Simulation summary

[r2SCAN] RbIn₂TiCl₆ (space group R3, No. 146), -0.75% biaxial strain in the (0001) plane: magnetic moment = 0.1 μB per atom
[PBEsol+SOC] GdTiO3 (space group P63/mmc): magnetic moment = 1.3 μB per atom; vs experiment: GdTiO3 (Pnma): saturation moment per atom 1.16 μB (at high field, magnetization)
[HSE06] Mo₃MnSe₈ (space group R-3m, No. 166), on the lattice of Cr3MnSe8 (remark: doubtful): magnetic moment = 0.1 μB per atom
[HSE06] MnPd4Pt (space group C2/m), +1% biaxial strain in the (001) plane: magnetic moment = 0.1 μB per atom
[HSE12s] chromium diarsenide (space group Pnnm, No. 58), spins parallel: magnetic moment = 1.0 μB per atom
[N12] BaRhSO₆ (space group P312, No. 149), +2.25% shear strain between [0001] and [11-20]: magnetic moment = 0.1 μB per atom
[HSE06] TiCuAl (space group Imma, No. 74): magnetic moment = 0.5 μB per atom
[r2SCAN] Cd₂FeHgTe₄ (space group Pmm2, No. 25), +2.25% uniaxial strain along [010], other dimensions held: magnetic moment = 0.0 μB per atom
[LDA] CaOsF₆ (space group R-3m, No. 166): magnetic moment = 0.2 μB per atom
[rVV10] VNi2S6 (space group C2/m): magnetic moment = 0.1 μB per atom
[HSE06] TiCu2Al (space group P4/mmm): magnetic moment = 0.3 μB per atom
[r2SCAN] Rb₃ReH₆ (space group Fm-3m, No. 225), on the lattice of Cs3ReH6: magnetic moment = 0.2 μB per atom
[HSE06] FeCu₇ (space group Fm-3m, No. 225) (remark: not the ground state): magnetic moment = 0.4 μB per atom
[vdW-DF-C09] Fe₅Si (space group P-62m, No. 189): magnetic moment = 0.7 μB per atom
[LDA] VZrPtSe6 (space group P3m1): magnetic moment = 0.1 μB per atom
[PBEsol] CsLiFeS2 (space group Cmme), spins 120° spiral: magnetic moment = 0.0 μB per atom